Simulation summary

Hf2ZrTiTe8 (P2/m) by PBE (remark: doubtful: it includes the strain energy of another functional's geometry) → energy of mixing from Hf3TiTe8 and Zr3TiTe8 in the P2/m structure -0.390 meV/atom